Calculated properties

TaNi (#129); hybrid DFT (HSE06); average volume per atom 14.2 Å^3/atom